Computed values

* polar orthorhombic (Pca21) HfO2 with N on 1.56% of the anion sites and F on 1.56% of the anion sites, supercell of Hf32O62NF, σij = 0 for all components: HSE (remark: not checked against measurements) computed band gap (counting any defect levels) 5.7 eV
* monoclinic (P21/c) ZrO2 with Gd on 12.5% of the cation sites and Nb on 12.5% of the cation sites, stress-free, one quasi-random Zr24Gd4Nb4O64 cell: HSE (remark: not checked against measurements; 4f levels left out) computed band gap (counting any defect levels) 4.5 eV
* NaCl-type MgO with 1 Be substituted for Mg per 16 formula units, space group R3m, zero stress: DD-PBE0 on r²SCAN+rVV10 geometries (remark: not checked against measurements) computed band gap 7.9 eV
* polar orthorhombic HfO2 (space group Pca2₁), (001)-oriented film under -3% epitaxial (biaxial) strain, coherent switching in which polar and spacer layers interchange: HSE06 on r²SCAN+rVV10 geometries computed band gap (at the transition state) 6.2 eV
* wz-AlN:Zn,Si with 12.5% Zn and 12.5% Si as percentages of all cation sites, cell and ions relaxed to zero stress, single Al36Zn6Si6N48 SQS cell: GGA-PBEsol (remark: the same calculation in HSE06 missed its lab check) computed band gap (counting any defect levels) 2.6 eV
* planar-constrained hexagonal h-Al0.67Sc0.33N with 16.7% of the cations replaced by La, cell and ions relaxed to zero stress, single Al24Sc16La8N48 SQS cell: GGA-PBEsol (remark: the same calculation in HSE06 missed its lab check) computed band gap (counting any defect levels) 1.2 eV
* a 5-layer stack of WS2 in AbA BaB AcA CaC AcA stacking, sites lettered from the bottom, anions in capitals: rev-vdW-DF2 (remark: not checked against measurements) computed band gap 1.1 eV
* In,Nb-codoped polar orthorhombic HfO2 (Pca2₁) with 3.12% In and 3.12% Nb on the cation sites, cell and ions relaxed to zero stress, single Hf30InNbO64 SQS cell: GGA-PBEsol (remark: not checked against measurements) computed band gap (counting any defect levels) 3.1 eV
* layered hexagonal (held flat) GaN with In on 33.3% of the cation sites, clamped to the wurtzite phase's (0001) plane at -2% biaxial strain, one quasi-random Ga32In16N48 cell: r²SCAN (remark: the same calculation in HSE06 missed its lab check) computed band gap (counting any defect levels) 1.4 eV
* polar orthorhombic (Pca21) Hf0.5Zr0.5O2 with Lu on 12.5% of the cation sites and Ta on 12.5% of the cation sites, stress-free, one quasi-random Hf12Zr12Lu4Ta4O64 cell, uniform polarization reversal with the polar and spacer layers swapping roles: HSE06 on r²SCAN+rVV10 geometries (remark: another path to the same state is lower) computed band gap (at the transition state) 5.7 eV
* anatase TiO2 supercell of 8 formula units with 1 Ga and 1 Ta substituting for Ti, lowest-energy configuration found, relaxed to zero stress, space group P-42m: GGA-PBEsol (remark: not checked against measurements) computed band gap 2.2 eV
* polar orthorhombic Hf0.5Zr0.5O2 (space group 29) with cation-site Mg at 3.12% and compensating O vacancies on 1.56% of the O sublattice, Zr16Hf15MgO63 SQS (one configuration), (111) film strained biaxially by 0%, collective polarization reversal with role reversal of polar and spacer layers: HSE06 on r²SCAN+rVV10 geometries computed band gap (at the transition state) 5.5 eV
* Sc,Ta-codoped polar orthorhombic ZrO2 (Pca2₁) with 3.12% Sc and 3.12% Ta on the cation sites, zero stress, single Zr30ScTaO64 SQS, homogeneous polarization switching via the tetragonal phase: HSE06 on r²SCAN+rVV10 geometries computed band gap (at the transition state) 5.5 eV
* wurtzite-type AlN with scandium on 41.7% of the cation sites, segregated to every second (0001) plane, zero stress, Al28Sc20N48 supercell, lowest-energy unconstrained polarization switching path found for 48 formula units: HSE06 on r²SCAN+rVV10 geometries computed band gap (at the transition state) 4.2 eV
* layered hexagonal (held flat) Al0.75Sc0.25N with Si on 6.25% of the cation sites and compensating vacancies on 2.08% of the cation sites, stress-free, one quasi-random Al32Sc12Si3N48 cell: r²SCAN+rVV10 (remark: the same calculation in HSE06 missed its lab check) computed band gap (counting any defect levels) 2.3 eV
* La,W-codoped polar orthorhombic ZrO2 (Pca2₁) with 6.25% La and 3.12% W on the cation sites, cell and ions relaxed to zero stress, single Zr29La2WO64 SQS cell: HSE (remark: not checked against measurements) computed band gap (counting any defect levels) 4.3 eV
* polar orthorhombic Pca2_1 phase of HfO2 with 12.5% of its cations replaced by Al clustered on neighbouring sites and 3.12% of its O sites vacant for charge compensation, supercell of Hf28Al4O62, σij = 0 for all components: LDA (remark: not checked against measurements) computed band gap (counting any defect levels) 3.9 eV
* polar orthorhombic HfO2 (space group 29) with cation-site Cd at 3.12% and compensating O vacancies on 1.56% of the O sublattice, cell and ions relaxed to zero stress, single Hf31CdO63 SQS cell: HSE06 on r²SCAN+rVV10 geometries (remark: not checked against measurements) computed band gap (counting any defect levels) 4.7 eV
* Ga2Se3 monolayer in the α-In2Se3 structural family, biaxial strain ε = +1%, relaxation started from a polar configuration, tetrahedrally coordinated metal below and octahedrally coordinated metal above: r²SCAN (remark: not checked against measurements; another form is lower than the polar one) computed band gap 1.4 eV
* wurtzite AlN alloyed with Sc at 33.3% of the cation sites, (0001) film, -2% biaxial strain, one Al32Sc16N48 SQS, lowest-barrier unconstrained switching path found, 48 f.u.: HSE06 on r²SCAN+rVV10 geometries computed band gap (at the transition state) 4.6 eV
* monoclinic (P21/c) HfO2 with In on 12.5% of the cation sites and Nb on 12.5% of the cation sites, stress-free, one quasi-random Hf24In4Nb4O64 cell: HSE06 on r²SCAN+rVV10 geometries (remark: not checked against measurements) computed band gap (counting any defect levels) 4.4 eV
* the 180° domain wall on (110) in polar orthorhombic (Pca21) ZrO2, with the tetragonal pattern reversed and the polar layers in register: HSE06 on r²SCAN+rVV10 geometries (remark: not checked against measurements) computed band gap (of a single domain, on the supercell's k-mesh) 5.6 eV, computed band gap (with the walls, on the supercell's k-mesh) 5.6 eV, upward shift of the valence band top from its single-domain position -0.03 eV, conduction band minimum relative to that of a single domain -0.04 eV
* 180°-twisted HfS2 bilayer with AbC AcB stacking, at 2 GPa vertical pressure, sites listed from the bottom up, capitals for anions: HSE06 on r²SCAN+rVV10 geometries (remark: not checked against measurements) computed band gap 2.0 eV
* rock-salt CaO (space group Fm-3m): G0W0@PBEsol on r²SCAN+rVV10 geometries (remark: not checked against measurements) computed band gap 6.4 eV; vs lab value: band gap = 6.9 eV (direct, optical)